| Crystal | Space group | Functional | Heat of formation [eV atom⁻¹] |
|---|---|---|---|
| SmMg2H7 | P41212 | HSE06+D3 | -0.44 |
| Cu5Sn2 | Cmcm | PBEsol | -0.01 |
| Ag3PTe4 | Pmn21 | r2SCAN+rVV10 | 0.04 |
| Tl2Ti4O9 | C2/m | r2SCAN | -2.83 |
| RaSrTi2O6 | I4mm | r2SCAN+rVV10 | -3.42 |
| MgPt7Ge2 | I4/mmm | r2SCAN | -0.51 |
| Ca3LaSi8 | P-4m2 | r2SCAN | -0.49 |
| BaSn2P2 | R-3m | r2SCAN | -0.59 |
| Fe4B | Pm-3m | r2SCAN | 0.20 |
| ScCu4Hg | F-43m | r2SCAN | -0.23 |
| AgIn3As2Te2 | Fmm2 | r2SCANh | -0.37 |
| Y2Ir2Sn | P4/mbm | r2SCAN+rVV10 | -0.75 |
| Bi4Ir6O19 | I23 | r2SCAN | -0.96 |
| CuZn2AlSe4 | I-42m | r2SCANh | -0.86 |
| La2PtZn | P21/m | r2SCAN | -0.80 |
| YMg4Cu | Cmmm | r2SCAN | -0.13 |